Computed values

When orthorhombic Cu2GeSe3 (-1.5% biaxial strain in the (001) plane, other dimensions held) is calculated with PBE, the density of electronic states g(E) within roughly 0.2 eV on either side of the Fermi level is 0.158 states/eV per atom, the strain energy is 4.453 meV per atom and the mean in-plane stress (negative in compression) is -2.115 GPa.